First-principles data

cubic La7In (Fm-3m) (uniaxially strained by +3% along [110]) was studied in HISS (remark: without LO-TO splitting), where its highest optical phonon frequency at Γ equals 92 cm^-1.